orthorhombic Ba3CaS4 [No. 65], 300 K | r2SCAN+rVV10 | phonon frequency below which 50% of the heat is carried: 37 cm^-1 | phonon frequency below which 90% of the heat is carried: 96 cm^-1